- C at the Σ19 (331) symmetric tilt boundary about the [11̄0] axis in fcc Cu, 1.11 nm² per solute atom: RPBE (remark: only its sign in r2SCAN was checked against measurements) Rice-Wang change in work of separation per solute atom, solute at its most stable site on either fracture surface (negative if embrittling) 0.21 eV
- grain-boundary N in bcc Mo, S3 (112)[11̄0] symmetric tilt boundary, 0.73 nm² per solute atom: RPBE (remark: only its sign in r2SCAN was checked against measurements) Rice-Wang change in work of separation per solute atom, solute at its most stable site on either fracture surface (negative if embrittling) -0.75 eV